Simulation summary

tetragonal YNi2RuB (P4/mmm)
functional: r2SCAN meta-GGA
DOS at EF: 0.16 per eV per atom

CdC2O2N2H6I2 (P-1)
functional: r2SCAN+rVV10
pressure derivative of the band gap: -17.8 meV/GPa
calculated dE_g/d ln V: 0.26 eV
calculated change in the smallest direct energy gap per unit volumetric strain: -1.57 eV
bulk modulus under hydrostatic loading: 14.4 GPa

triclinic C24H28N2O6 (P-1)
functional: r2SCAN+rVV10
electron effective mass along an axis tilted 15 degrees from [1−10]: 8.2 m_e
electron effective mass along an axis tilted 13 degrees from [11−1]: 20 m_e
electron effective mass along an axis tilted 27 degrees from [111]: 38 m_e

orthorhombic PdGe4 (Ccce)
functional: r2SCAN meta-GGA
dNN(Pd–Ge): 2.58 angstrom